First-principles data

Formula	Space group	System	Method	Remark	Result
Ni2Si	Pnma	P trapped at a vacancy of Ni, the lowest of the inequivalent Ni sites, P next to 8 Ni, one Si atom moved from its own site to a site of Ni, including the vacancy's formation, P taken from PH3 with release of H2, removed Ni referred to the pure element	RPBE on rescaled r2SCAN geometries	not checked against measurements	heat of solution without zero-point correction 2.21 eV; solution energy including r2SCAN zero-point energy 2.04 eV
an extra Ag atom in amorphous Al2O3	-	charge +2, Fermi level at mid-gap, mean over cells' lowest sites	r2SCAN	not checked against measurements; a learned potential made the glass; the glass settled further in some cells	E_sol (ref. bulk Ag) 3.72 eV; dissolution energy with respect to a free Ag atom 0.84 eV
Co	Fm-3m, #225	S_i center, FM, most stable site, S with 6 Co neighbors, S chemical potential from H2S/H2	RPBE	not checked against measurements	heat of solution without zero-point correction 2.16 eV; heat of solution with zero-point correction 2.11 eV
RuTi	Pm-3m, #221	Cd_Ti center, chemical potentials bounded by the elemental phases or spontaneous vacancy formation, competing compounds not considered	PBEsol on r2SCAN geometries	not checked against measurements; may not be converged with the cell's size	dissolution energy of Cd from bulk Cd (Ru-rich) 0.44 eV; dissolution energy of Cd from bulk Cd (Ti-rich) 1.95 eV
Ti2AlN	P63/mmc, #194	chlorine trapped by the titanium vacancy, Cl coordinated by 3 Ti, one Al displaced from its lattice site onto the Ti sublattice, vacancy formation energy included, referenced to Cl2 gas and elemental Ti	RPBE on rescaled r2SCAN geometries	not checked against measurements	heat of solution without zero-point correction 3.19 eV; solution energy including r2SCAN zero-point energy 3.22 eV
amorphous Nb2O5 network	-	one Kr atom, deepest energy well in a single cell, centered 2.88 Å from the closest atom of the undisturbed matrix, with a closest contact of 2.97 Å between Kr and O	r2SCAN on r2SCAN+rVV10 geometries	not checked against measurements; a learned potential made the glass	solution energy (relative to the free gas, negative if bound) 0.21 eV
NbSi2	P6222, #180	Ge_Nb center	RPBE on r2SCAN geometries	not checked against measurements	heat of solution of germanium (references: bulk Ge and bulk Nb) 4.74 eV
amorphous As2Se3 network	-	one CH4 molecule, deepest energy well in a single cell, centered 3.05 Å from the closest atom of the undisturbed matrix, with a closest contact of 2.98 Å between H and As	PBE0-D3(BJ) on r2SCAN+rVV10 geometries	not checked against measurements; a learned potential made the glass	solution energy (relative to the free gas, negative if bound) -0.25 eV